DFT results

Task: estimate the r2SCAN result for the Li(In) defect in PtIn2 [Fm-3m, #225] (site fraction 1/16).
Answer: density of states within about 0.4 eV of the Fermi level 0.370 states/eV per atom

Q: What does LDA give for MgGaAlSe2TeS [P1, #1]?
A: The computed band gap is 1.96 eV.